Simulation summary

crystal & symmetry & method & remark & E_mix (ref. TaSn2 and TaAl2, both I4/mcm) [meV per atom] \\
\hline
TaAlSn & Imma & r2SCAN+SOC & doubtful: the cell and its end members may not have kept one structure & 21.62 \\